Simulation summary

Compound; System; Method; Remark; Result
C interstitial near the nitrided SiO₂–4H-SiC(112̄0) interface; in SiO₂ (amorphous), d = 5.3 Å from interface 2, bonded neighbours 1 O + 1 Si and 1 O + 2 Si in charge states +2 and -1, respectively; TASK; "one site in one model; includes a wider rearrangement of the stack; the same calculation in HSE06 missed its lab check"; "Hubbard U of the defect level, U_eff, with q = +1 as the middle charge state -0.11 eV; Hubbard U of the defect level, U_eff, with q = 0 as the middle charge state 3.70 eV"
nitrogen vacancy near the SiO₂/GaN(11̄00) interface; interface 2, 1.8 Å into GaN, 4×Ga coordination; HISS; "one site in one model; the defect moves or rebonds away from this site; its rebonding leaves an atom further out short of a bond; not converged with the cell's size; a charge may be bound only by the small cell; the same calculation in HSE06 missed its lab check"; Hubbard U of the defect level, U_eff, with q = +2 as the middle charge state -1.48 eV